Computed values

* C₈H₈O₂S₂ [P1̄]: DFT-r2SCAN mean electron effective mass 3.82 m_e
* Cd₅Mg₂STe₆ [Cm], [010] axis strained uniaxially by +2%: PET-OMAD-S (machine-learned potential) volume 33 Å³/atom
* Pb₄CdSe₅ [I4/mmm], +2% biaxial strain parallel to (110), zero out-of-plane strain: DFT-HSE06 theoretical band gap 1.0 eV
* Ge4SPoTe2 [Fmm2]: DFT-HSE06 density 6.061 g/cm³, mean distance to the nearest neighbour 2.658 Å, lattice constant a 8.182 Å, lattice constant b 11.83 Å, lattice constant c 8.907 Å, mean distance from the Po site to its 6 nearest neighbours 3.051 Å
* niobium monoarsenide (NbAs) [I4₁md], under +0.75% shear between [100] and [001]: HSE03 energy relative to the unstrained cell 0.198 meV/atom, shear stress 0.548 GPa
* W₄SeTe₇ [Pm]: rev-vdW-DF2 volume 25 Å³/atom
* ZnCa₂O₃ [Immm]: r2SCAN+D3(BJ) theoretical smallest direct gap 3.764 eV
* BaPb3 [R-3m]: DFT-PBEsol volume 32 Å³/atom